Computed values

Formula & Case & Method & Remark & Result \\
\hline
interstitial N at the coincidence interface of Si-terminated NiSi2(111) with N-terminated TiN(111) & solute coverage 1 atom per 0.88 nm², 7:12 coincidence cell, 10.9° rotation, TiN strained -2.8% and -2.8% & PBEsol & the same calculation in r2SCAN missed its lab check; an idealized interface, with no sites tried inside the TiN; the fracture surfaces are metastable; the conductor would break within itself first & ΔW_sep per solute atom (Rice-Wang), solute on the TiN fracture surface, negative for embrittlement 0.43 eV \\
V at the Cu(111)/3C-SiC(111) coincidence interface with Si-terminated SiC & solute coverage 1 atom per 0.72 nm², 13:9 coincidence cell, 13.9° rotation, SiC strained -1.4% and -1.4% & PBEsol & the same calculation in r2SCAN missed its lab check; an idealized interface, with no sites tried inside the SiC; the conductor would break within itself first & Rice-Wang change in work of separation per solute atom, solute on the Cu fracture surface (negative if embrittling) 0.81 eV \\
N at the coincidence interface of Cu(111) with O-terminated α-quartz SiO2(0001) & one solute atom per 0.66 nm², matched at 4:1 surface cells, rotated by 0°, SiO2 strained by 2.8% and 2.8% & r2SCAN & this method missed its lab check; an idealized interface, with no sites tried inside the SiO2; the fracture surfaces are metastable; the conductor would break within itself first; the bare oxygen-rich face may have a lower form & Rice-Wang change in work of separation per solute atom, solute on the Cu fracture surface (negative if embrittling) -0.88 eV; ΔW_sep (solute on the Cu fracture surface) -0.21 J/m2 \\
S substituting for Al at the coincidence interface of NiAl(110) with N-terminated wurtzite AlN(000-1) & one solute atom per 0.93 nm², matched at 8:11 surface cells, rotated by 12.4°, AlN strained by 3.7% and -2.7% & RPBE & the same calculation in r2SCAN missed its lab check; an idealized interface, with no sites tried inside the AlN; a lower, rearranged form isn't counted; the conductor would break within itself first & ΔW_sep per solute atom (Rice-Wang), solute on the NiAl fracture surface, negative for embrittlement -1.09 eV \\
chromium at the Σ5 (310)[001] symmetric tilt grain boundary in fcc rhodium & 1 solute atom per 0.91 nm² & r2SCAN & only its sign was checked against measurements & ΔW_sep per solute atom (Rice-Wang), solute at the most stable site of either fracture surface, negative for embrittlement -0.17 eV; change in ideal work of separation per area, solute in its most stable free-surface site on either side -0.03 J/m2 \\
substitutional Sb on a Si site at the C54 TiSi2(001)/bcc Ta(110) coincidence interface & solute coverage of one atom per 1.18 nm², 6 surface cells matched to 15, twisted by 10.7°, Ta under 1.6% and 0.2% strain, shortest axis taken as a and longest as c & RPBE & the same calculation in r2SCAN missed its lab check; an idealized interface, with no sites tried inside the Ta; the conductor would break within itself first & Rice-Wang change in work of separation per solute atom, solute on the Ta fracture surface (negative if embrittling) -1.25 eV \\
Ta at the Cu(001)/TiN(001) coincidence interface & solute coverage 1 atom per 0.83 nm², 13:9 coincidence cell, 33.7° rotation, TiN strained 1.5% and 1.5% & RPBE & the same calculation in r2SCAN missed its lab check; an idealized interface, with no sites tried inside the TiN & Rice-Wang change in work of separation per solute atom, solute on the Cu fracture surface (negative if embrittling) 1.92 eV \\
interfacial Sn in the Mo(110)/N-TiN(111) coincidence interface (N-terminated TiN) & solute coverage 1 atom per 0.98 nm², 14:13 coincidence cell, 0.8° rotation, TiN strained 0.2% and -2.7% & r2SCAN & this method missed its lab check; an idealized interface, with no sites tried inside the TiN; the fracture surfaces are metastable & Rice-Wang change in work of separation per solute atom, solute on the Mo fracture surface (negative if embrittling) -2.45 eV; ΔW_sep (solute on the Mo fracture surface) -0.40 J/m2 \\